adsorbed F atom on F-precovered Rh(111), precoverage 13.9 × 10¹⁴ cm⁻², 1.01 nm² cell | rev-vdW-DF2 | d_min(F–Rh), adsorbate F to surface Rh: 2.08 Å